First-principles data

PbSi4C5 (space group R3m), -2.4% biaxial strain in the (0001) plane by DFT-PBE → lattice parameter along the a axis 3.140 angstrom, lattice constant c 40.24 angstrom, density ρ 5.502 g/cc, average nearest-neighbor distance 1.906 angstrom, shortest C–neighbor distance in the first coordination shell 1.830 angstrom, maximum distance from C to its first-shell neighbors 1.921 angstrom